Calculated properties

Compound	Space group	Theory	Remark	Net moment [μB per atom]
Cs2K3Zn5As5	P-6m2, hexagonal	r2SCAN+rVV10	-	0.00
BaCa3Si2O8	P-3	r2SCAN	-	0.00
RbBa2Nb3O10	Amm2, orthorhombic	r2SCAN	-	0.00
CrMnAs2	P-3m1, trigonal	PBE	-	1.31
Na2PbP4O12	I4/mcm, tetragonal	r2SCAN	-	0.00
LuMoO4(IO3)	P3, trigonal	r2SCAN+D4	-	0.00
Ba3Ga4Ge2H4	P3m1	r2SCAN	-	0.00
CsVOS2	Pbcm, orthorhombic	PBE	-	0.00
thiodithiazyl dichloride (N2S3Cl2)	P1, triclinic	r2SCAN+D4	-	0.00
Sc3Pd2Au5Zn4	R-3m, rhombohedral	r2SCAN	-	0.00
NaCu4TeSe3	P-6m2, hexagonal	r2SCAN	-	0.00
Y2Ac3Te3	P63/mcm, hexagonal	r2SCAN+rVV10	-	0.00
TiMoNi2B2	P21/m, monoclinic	r2SCAN	-	0.00
Sr2CrZrO6	Fm-3m, cubic	r2SCAN+U	-	0.00
Ca5Co3O8	F222, orthorhombic	r2SCAN+U	-	0.00
Ti2Ta3P3	P63/mcm, hexagonal	r2SCAN	-	0.00
TlNi2Se3	P-6m2, hexagonal	r2SCAN	-	0.00
CeFe5Al4	R-3m, rhombohedral	PBE	-	0.00
LuMg3	Pm-3m	r2SCAN	-	0.00
cesium hexafluoromanganate(IV) (Cs2MnF6)	Fm-3m, cubic	r2SCAN+U+rVV10	the magnetic order is undecided	0.33
LiGa2BrCl6	P1	r2SCAN+rVV10	-	0.00
La3Mn4O12	I4/mmm, tetragonal	r2SCAN	-	0.00
Li2Re2CN2	P63/mmc	r2SCAN	-	0.00
rock-salt rubidium fluoride	-	r2SCAN+U	-	0.00
Li2EuYbSb2	Pmn21, orthorhombic	r2SCAN	-	1.17
Cs3W5S10F3	P-1	r2SCAN+rVV10	-	0.00
PdSBr	C2/m, monoclinic	optB86b-vdW	-	0.00
Hf8Pd11	P4/mmm, tetragonal	r2SCAN	-	0.00
Hg2FeF5	I-4, tetragonal	r2SCAN	-	0.62
Ni3SnBiS2	R-3m, rhombohedral	r2SCAN	-	0.00
Cs2GaSbBr6	R-3, rhombohedral	rev-vdW-DF2	-	0.00
Ca4MnS5	R-3m	r2SCAN	-	0.00